Within ωB97X-D3(BJ), the product complex of the gas-phase ligand exchange TiHI3 + AlH3 → TiH2I2 + AlH2I (singlet) is found to have a Ti–I separation for the bond that undergoes scission in the reaction of 2.81 angstrom, a Ti-I MBO (bond broken on reaction) of 0.58, an Al–H separation for the bond that undergoes scission in the reaction of 2.85 angstrom, an Al-H MBO (bond broken on reaction) of 0.03, a Ti–H distance (bond formed in the reaction) of 1.64 angstrom and a Mayer bond order for the titanium–hydrogen bond established in the course of the reaction of 0.94.